First-principles data

crystal; space group; case; method; remark; formation energy from the elements [eV per atom]; experiment
AgAsS; Pnma; -; SG4; -; -0.01; -
tetragonal Ca₄LaLuGe₂N₂; P4/mmm, no. 123; 1 + 1 superlattice; LAK; doubtful: it includes the strain energy of another functional's geometry; -0.99; -
hexagonal VPt₂Ga; P6₃/mmc, no. 194; -; PBEsol; -; -0.43; -
orthorhombic TaRh₂Ni; Amm2, no. 38; -; r2SCAN-L; doubtful: it includes the strain energy of another functional's geometry; -0.47; -
trigonal MnSeS; P3̄m1, no. 164; 2 + 2 superlattice; mBEEF; doubtful: it includes the strain energy of another functional's geometry; -0.59; -
tetragonal Sr₂HgSn; P4/mmm, no. 123; -; PBEsol; -; -0.64; -
HfTiWAl2Ga; Cm; 1 + 1 superlattice; rMS-RPBEl; -; -0.31; -
L10 NiPt; -; -; RPA@PBEsol; doubtful: it includes the strain energy of another functional's geometry; -0.10; Pt0.5Ni0.5 (alloy, Fm-3m): formation enthalpy -9.264 kJ/mol (298 K, solid solution, from solid Pt and Ni)
orthorhombic Sc₂NiRuGa₂; Pmma, no. 51; 2 + 2 superlattice; r2SCAN; -; -0.63; -
hexagonal TlInSb₄; P6/mmm, no. 191; 1 + 1 superlattice; PET-MAD-S 1.6 (machine-learned potential); -; 0.12; -
monoclinic Ag₄SiGeS₂Te₄; Cm, no. 8; 2 + 2 superlattice; MS-B86bl; doubtful: it includes the strain energy of another functional's geometry; -0.07; -
orthorhombic Sr₄SeSTe₂; Pmm2, no. 25; -; LDA; doubtful: it includes the strain energy of another functional's geometry; -2.07; -